Simulation summary

tetragonal Mo2WO6 [P4_2/mnm] | Boltzmann equation in r²SCAN (remark: without scattering by electrons or spins) | ratio of the best direction's lattice thermal conductivity to the worst's at 300 K by the Boltzmann equation in r2SCAN: 1.58 | lattice thermal conductivity in its worst direction at 300 K by the Boltzmann equation in r2SCAN: 4.19 W/(m K) | mean lattice thermal conductivity at 300 K by the Boltzmann equation in r2SCAN: 5.81 W/(m K)
cubic AlGd3O [Pm-3m] | Boltzmann equation in r²SCAN (remark: without scattering by electrons or spins; metallic, and in good metals electrons carry most of the heat; the lattice part leaves out scattering by electrons, so may be too high) | ratio of the best direction's lattice thermal conductivity to the worst's at 300 K by the Boltzmann equation in r2SCAN: 1.00 | lattice thermal conductivity in r2SCAN at 300 K in the worst direction: 7.30 W/(m K) | mean lattice thermal conductivity at 300 K by the Boltzmann equation in r2SCAN: 7.31 W/(m K)
rhombohedral Sr2TeBr2 [R-3m] | Boltzmann equation in r²SCAN+rVV10 | ratio of the best direction's lattice thermal conductivity to the worst's at 300 K by the Boltzmann equation in r2SCAN: 4.20 | lattice thermal conductivity in its worst direction at 300 K by the Boltzmann equation in r2SCAN: 0.74 W/(m K) | mean width of the phonons, as a share of their frequency, in r2SCAN with dispersion forces at 300 K: 1.5 % | mean lattice thermal conductivity at 300 K by the Boltzmann equation in r2SCAN: 2.31 W/(m K)
monoclinic ordered Sc2Te0.5S2.5 [C2/m] | Boltzmann equation in r²SCAN (remark: without scattering by electrons) | ratio of the best direction's lattice thermal conductivity to the worst's at 300 K by the Boltzmann equation in r2SCAN: 3.11 | lattice thermal conductivity in its worst direction at 300 K by the Boltzmann equation in r2SCAN: 2.19 W/(m K) | mean lattice thermal conductivity in r2SCAN at 300 K: 4.26 W/(m K)